Compound; System; Functional; Remark; Result
SiOₓ glass (x = 1.75, simulated as Si40O70); reaction Si-Si + HF → Si-F + H-Si of one molecule with one Si-Si bond, at one 2.38 Å bond picked as typical, with the attacked Si bonded to 3 O and 1 Si, and the leaving Si to 3 O and 1 Si at angles of 109°, 110° and 117° to the bond, in the product; r2SCAN+rVV10; the glass is a bond-switching model; "QTAIM charge of the attacked Si center 3.27 e; partial charge (Bader) on the leaving Si 3.12 e; Bader charge q of the F from the incoming molecule -0.86 e; net atomic charge of the transferred H from Bader analysis -0.65 e"
amorphous carbon-doped silicon oxide (SiCOH) with a methyl/Si molar ratio of unity (represented by Si22C22O33H66); reaction Si-CH3 + HF → Si-F + CH4 of one molecule with one Si-CH3 bond, at one 1.84 Å bond picked as typical, with the attacked Si bonded to 3 O and 1 C, and the leaving C to 3 H and 1 Si at angles of 109°, 111° and 113° to the bond, before the molecule comes; r2SCAN+rVV10; the glass is a bond-switching model; "QTAIM charge of the attacked Si center 3.15 e; partial charge (Bader) on the leaving C -0.74 e"
fluorosilicate glass (SiOF) with 7% F (modelled as Si36F8O68); reaction Si-F + HBr → Si-Br + HF of one molecule with one Si-F bond, at one 1.58 Å bond picked as typical, with the attacked Si bonded to F at 1.58, O at 1.60, O at 1.62 and O at 1.62 Å, and the leaving F to 1 Si, with the molecule beside it, before it reacts; r2SCAN+rVV10; the glass is a bond-switching model; "QTAIM charge of the attacked Si center 3.28 e; partial charge (Bader) on the leaving F -0.85 e; Bader charge q of the Br from the incoming molecule -0.12 e; net atomic charge of the transferred H from Bader analysis 0.15 e"
hydrogenated amorphous silicon nitride (SiN:H) with 20% H (modelled as Si44N62H26); reaction Si-H + H2 → Si-H + H2 of one molecule with one Si-H bond, at one 1.47 Å bond picked for a low product, with the attacked Si bonded to 1 H and 3 N, and the leaving H to 1 Si, before the molecule comes; r2SCAN+rVV10; the glass is a bond-switching model; "QTAIM charge of the attacked Si center 2.96 e; partial charge (Bader) on the leaving H -0.66 e"
SiO2 in non-crystalline form; reaction Si-O + H2S → Si-SH + H-O of one molecule with one Si-O bond, at one 1.64 Å bond picked for a low product, with the attacked Si bonded to 4 O, and the leaving O to 2 Si at an angle of 128° to the bond, in the product; r2SCAN+rVV10; a learned potential made the glass; "QTAIM charge of the attacked Si center 3.12 e; partial charge (Bader) on the leaving O -1.48 e; Bader charge q of the S from the incoming molecule -0.60 e; net atomic charge of the transferred H from Bader analysis 0.67 e"
H-containing amorphous SiOCN (11 at.% H, simulated as Si40O40N18C10H14); reaction Si-C + NH3 → Si-NH2 + H-C of one molecule with one Si-C bond, at one 1.98 Å bond picked for a low transition state and for a low product, with the attacked Si bonded to 2 O, 1 N and 1 C, and the leaving C to 2 H and 2 Si at angles of 97°, 109° and 140° to the bond, at the transition state; r2SCAN+rVV10; the glass is a bond-switching model; "QTAIM charge of the attacked Si center 3.08 e; partial charge (Bader) on the leaving C -1.19 e; Bader charge q of the N from the incoming molecule -1.46 e; net atomic charge of the transferred H from Bader analysis 0.54 e"
OSG (SiCOH) with two methyl groups per three Si atoms (modeled as Si27C18O45H54); reaction Si-CH3 + HCl → Si-Cl + CH4 of one molecule with one Si-CH3 bond, at one 1.84 Å bond picked as typical, with the attacked Si bonded to 3 O and 1 C, and the leaving C to 3 H and 1 Si at angles of 107°, 112° and 113° to the bond, with the molecule beside it, before it reacts; r2SCAN+rVV10; the glass is a bond-switching model; "QTAIM charge of the attacked Si center 3.16 e; partial charge (Bader) on the leaving C -0.78 e; Bader charge q of the Cl from the incoming molecule -0.36 e; net atomic charge of the transferred H from Bader analysis 0.34 e"
amorphous SiO2 (OH/Si = 1/6, modeled as Si36O75H6); reaction Si-O + H2 → Si-H + H-O of one molecule with one Si-O bond, at one 1.61 Å bond picked as typical, with the attacked Si bonded to 4 O, and the leaving O to 2 Si at an angle of 134° to the bond, before the molecule comes; r2SCAN+rVV10; the glass is a bond-switching model; "QTAIM charge of the attacked Si center 3.27 e; partial charge (Bader) on the leaving O -1.63 e"
BSG (Si30B8O72, B:Si = 4:15); reaction Si-O + HF → Si-F + H-O of one molecule with one Si-O bond, at one 1.63 Å bond picked as typical, with the attacked Si bonded to 4 O, and the leaving O to 2 Si at an angle of 126° to the bond, with the molecule beside it, before it reacts; r2SCAN+rVV10; the glass is a bond-switching model; "QTAIM charge of the attacked Si center 3.26 e; partial charge (Bader) on the leaving O -1.63 e; Bader charge q of the F from the incoming molecule -0.77 e; net atomic charge of the transferred H from Bader analysis 0.74 e"
silicon-rich hydrogenated amorphous silicon nitride (SiN:H) with 13% H (modelled as Si52N56H16); reaction Si-N + NH3 → Si-NH2 + H-N of one molecule with one Si-N bond, at one 1.78 Å bond picked for a low transition state, with the attacked Si bonded to 3 N and 1 Si, and the leaving N to 3 Si at angles of 103° and 113° to the bond, with the molecule beside it, before it reacts; r2SCAN+rVV10; the glass is a bond-switching model; "QTAIM charge of the attacked Si center 2.79 e; partial charge (Bader) on the leaving N -2.28 e; Bader charge q of the N from the incoming molecule -1.36 e; net atomic charge of the transferred H from Bader analysis 0.47 e"
Si2N2O in non-crystalline form; reaction Si-O + HCl → Si-Cl + H-O of one molecule with one Si-O bond, at one 1.63 Å bond picked for a low transition state and for a low product, with the attacked Si bonded to 3 O and 1 N, and the leaving O to 2 Si at an angle of 120° to the bond, at the transition state; r2SCAN+rVV10; "a learned potential made the glass; the attacked bond doesn't fully break"; "QTAIM charge of the attacked Si center 3.17 e; partial charge (Bader) on the leaving O -1.57 e; Bader charge q of the Cl from the incoming molecule -0.65 e; net atomic charge of the transferred H from Bader analysis 0.61 e"
a-SiCN:H with 39 at.% H (modeled as Si36N22C28H54); reaction Si-CH3 + HCl → Si-Cl + CH4 of one molecule with one Si-CH3 bond, at one 1.87 Å bond picked for a low transition state and for a low product, with the attacked Si bonded to 2 N and 2 C, and the leaving C to 3 H and 1 Si at angles of 110°, 111° and 113° to the bond, before the molecule comes; r2SCAN+rVV10; the glass is a bond-switching model; "QTAIM charge of the attacked Si center 2.95 e; partial charge (Bader) on the leaving C -0.74 e"
HfSiO4 in non-crystalline form; reaction Si-O + H2O → Si-OH + H-O of one molecule with one Si-O bond, at one 1.62 Å bond picked as typical, with the attacked Si bonded to 4 O, and the leaving O to 2 Si at an angle of 133° to the bond, in the product; r2SCAN+rVV10; "a learned potential made the glass; other bonds change too"; "QTAIM charge of the attacked Si center 3.24 e; partial charge (Bader) on the leaving O -1.48 e; Bader charge q of the O from the incoming molecule -1.45 e; net atomic charge of the transferred H from Bader analysis 0.69 e"
amorphous organosilicate dielectric (SiCOH) with a CH2 bridge fraction of 0.25 (model composition Si32C16O48H32); reaction Si-O + NH3 → Si-NH2 + H-O of one molecule with one Si-O bond, at one 1.62 Å bond picked as typical, with the attacked Si bonded to 4 O, and the leaving O to 2 Si at an angle of 136° to the bond, with the molecule beside it, before it reacts; r2SCAN+rVV10; the glass is a bond-switching model; "QTAIM charge of the attacked Si center 3.26 e; partial charge (Bader) on the leaving O -1.64 e; Bader charge q of the N from the incoming molecule -1.24 e; net atomic charge of the transferred H from Bader analysis 0.42 e"
ZrSiO4 in non-crystalline form; reaction Si-O + H2O → Si-OH + H-O of one molecule with one Si-O bond, at one 1.67 Å bond picked as typical, with the attacked Si bonded to 4 O, and the leaving O to 1 Si and 2 Zr at angles of 126° and 129° to the bond, in the product; r2SCAN+rVV10; "a learned potential made the glass; other bonds change too; the attacked bond doesn't fully break"; "QTAIM charge of the attacked Si center 3.23 e; partial charge (Bader) on the leaving O -1.45 e; Bader charge q of the O from the incoming molecule -1.42 e; net atomic charge of the transferred H from Bader analysis 0.65 e"
organosilicate glass (SiCOH) with one methyl group to three Si (modelled as Si30C10O55H30); reaction Si-CH3 + HF → Si-F + CH4 of one molecule with one Si-CH3 bond, at one 1.83 Å bond picked for a low product, with the attacked Si bonded to 3 O and 1 C, and the leaving C to 3 H and 1 Si at angles of 110°, 111° and 112° to the bond, in the product; r2SCAN+rVV10; the glass is a bond-switching model; "QTAIM charge of the attacked Si center 3.28 e; Bader charge q of the F from the incoming molecule -0.85 e"
amorphous Si40C44H60 (SiC:H, [H] = 42 at.%); reaction Si-CH3 + H2 → Si-H + CH4 of one molecule with one Si-CH3 bond, at one 1.88 Å bond picked for a low transition state and for a low product, with the attacked Si bonded to 2 C and 2 Si, and the leaving C to 3 H and 1 Si at angles of 108°, 109° and 114° to the bond, with the molecule beside it, before it reacts; r2SCAN+rVV10; the glass is a bond-switching model; "QTAIM charge of the attacked Si center 1.48 e; partial charge (Bader) on the leaving C -0.71 e; Bader charge of the molecule-derived attacking H 0.01 e; net atomic charge of the transferred H from Bader analysis -0.03 e"
a-SiCN:H with 21 at.% H (modeled as Si46N32C26H28); reaction Si-C + NH3 → Si-NH2 + H-C of one molecule with one Si-C bond, at one 1.9 Å bond picked as typical, with the attacked Si bonded to 2 N and 2 C, and the leaving C to 2 H and 2 Si at angles of 107°, 110° and 112° to the bond, before the molecule comes; r2SCAN+rVV10; the glass is a bond-switching model; "QTAIM charge of the attacked Si center 2.89 e; partial charge (Bader) on the leaving C -1.38 e"
a-Si:H with 10 at.% H (H12Si108 model); reaction Si-Si + H2O → Si-OH + H-Si of one molecule with one Si-Si bond, at one 2.45 Å bond picked for a low transition state, with the attacked Si bonded to 1 H and 3 Si, and the leaving Si to 4 Si at angles of 109°, 119° and 122° to the bond, at the transition state; r2SCAN+rVV10; a learned potential made the glass; "QTAIM charge of the attacked Si center 0.93 e; partial charge (Bader) on the leaving Si 0.09 e; Bader charge q of the O from the incoming molecule -1.41 e; net atomic charge of the transferred H from Bader analysis 0.56 e"
Si4O5N2 in non-crystalline form; reaction Si-O + H2O → Si-OH + H-O of one molecule with one Si-O bond, at one 1.61 Å bond picked as typical, with the attacked Si bonded to 3 O and 1 N, and the leaving O to 2 Si at an angle of 149° to the bond, with the molecule beside it, before it reacts; r2SCAN+rVV10; a learned potential made the glass; "QTAIM charge of the attacked Si center 3.23 e; partial charge (Bader) on the leaving O -1.64 e; Bader charge q of the O from the incoming molecule -1.30 e; net atomic charge of the transferred H from Bader analysis 0.62 e"
Si3N4 in non-crystalline form; reaction Si-N + H2S → Si-SH + H-N of one molecule with one Si-N bond, at one 1.78 Å bond picked for a low transition state, with the attacked Si bonded to 4 N, and the leaving N to 3 Si at angles of 116° and 125° to the bond, before the molecule comes; r2SCAN+rVV10; a learned potential made the glass; "QTAIM charge of the attacked Si center 3.06 e; partial charge (Bader) on the leaving N -2.30 e"
H-containing amorphous SiBCN (8 at.% H, simulated as Si28B24N54C8H10); reaction Si-C + H2 → Si-H + H-C of one molecule with one Si-C bond, at one 1.96 Å bond picked as typical, with the attacked Si bonded to 3 N and 1 C, and the leaving C to 1 B and 3 Si at angles of 80°, 108° and 134° to the bond, before the molecule comes; r2SCAN+rVV10; the glass is a bond-switching model; "QTAIM charge of the attacked Si center 2.97 e; partial charge (Bader) on the leaving C -2.66 e"
amorphous Hf2Si2O5N2; reaction Si-O + HF → Si-F + H-O of one molecule with one Si-O bond, at one 1.62 Å bond picked for a low transition state, with the attacked Si bonded to 3 O and 1 N, and the leaving O to 2 Si at an angle of 132° to the bond, before the molecule comes; r2SCAN+rVV10; a learned potential made the glass; "QTAIM charge of the attacked Si center 3.21 e; partial charge (Bader) on the leaving O -1.64 e"
Si32P4O74 supercell representing PSG with Si/P = 8; reaction Si-O + H2 → Si-H + H-O of one molecule with one Si-O bond, at one 1.62 Å bond picked as typical, with the attacked Si bonded to 4 O, and the leaving O to 2 Si at an angle of 137° to the bond, in the product; r2SCAN+rVV10; the glass is a bond-switching model; "QTAIM charge of the attacked Si center 3.11 e; partial charge (Bader) on the leaving O -1.50 e; Bader charge of the molecule-derived attacking H -0.64 e; net atomic charge of the transferred H from Bader analysis 0.68 e"